PBEsol predicts that GeMg₂O₆Sn (space group R3, no. 146) has a cell parameter a of 5.131 Å, a c-axis lattice parameter of 13.85 Å, a mass density of 5.299 g cm⁻³, an average nearest-neighbor distance of 1.958 Å, a shortest bond length from Ge to its first coordination sphere of 1.881 Å and a maximum first-shell Ge–neighbour separation r_max of 1.979 Å.
PBE+U gives As₂BaCo₂O₈ (space group R3̄, no. 148) a cell parameter a of 5.059 Å and a c-axis lattice parameter of 24.10 Å. As measured, it has a = 5, c = 23.25 Å (4.2 K).